Computed values

1. ZrPd2Ag [P4/mmm], neutral Pd vacancy, 32-atom cell: PBEsol electronic density of states near the Fermi level (within about 0.4 eV) 0.452 states/eV per atom
2. SrP₄ [P2₁/c], neutral phosphorus monovacancy (3-fold site), P-rich environment, 30 atoms per supercell: r2SCAN E_form 1.47 eV
3. CoSn₄ [P4/nbm], (100) surface, film 12.4 angstroms in thickness: WC (remark: doubtful: it includes the strain energy of another functional's geometry) specific surface energy 0.95 J/m2
4. Na2SnBr4 [Cmmm], neutral Br vacancy (5-fold site), 28-atom cell: r²SCAN+rVV10 calculated maximum gap around the Fermi energy 1.441 eV, calculated energy gap between occupied and unoccupied states 1.115 eV
5. CrTi₂ZrN₄ [P4/mmm], neutral zirconium monovacancy, 32-atom host supercell: HSE12s (remark: doubtful) total spin magnetic moment of the cell 11.33 μ_B
6. Cu₂CdSiSe₄ [I4̄2m], sulfur replacing selenium, on 1 of 16 sublattice sites: SevenNet-l3i5 (machine-learned potential) substitution energy E_sub -0.23 eV
7. DyHg [Pm3̄m]: LDA (VWN) electronic density of states near the Fermi level (within about 0.2 eV) 6.123 states/eV per atom, average v_F 0.693 10⁵ m/s, spin polarization near the Fermi level -89.69 %, maximum local spin moment 4.574 μ_B
8. Cu₂Al₃ [P3̄m1], scandium replacing aluminum (6-fold site), on 1 of 27 sublattice sites: HSE06 electronic density of states near the Fermi level (within about 0.4 eV) 0.245 states/eV per atom